At the r2SCAN+rVV10 level, Al2Te2Se (Imm2) (at T = 600 K) shows a lattice thermal conductivity κL of 3.0 W/m-K, an isotope-pure lattice thermal conductivity (LTC) of 3.0 W/m-K, a κL at 100 nm grain size of 2.2 W/m-K, a lattice contribution to the thermal diffusivity of 2.2 mm²/s, a constant-volume volumetric heat capacity ρc_v of 1.36 MJ/(m³ K) and a heat-capacity-weighted relative anharmonic linewidth (% of phonon frequency) of 2.1. At the r2SCAN level, the magnesium ruthenium oxide MgRu2O6 (P4_2/mnm) (at T = 300 K) shows a lattice thermal conductivity along the a axis of 19 W/m-K, a lattice thermal conductivity κl in the b direction of 19 W/m-K and a lattice part of the thermal conductivity along c of 23 W/m-K.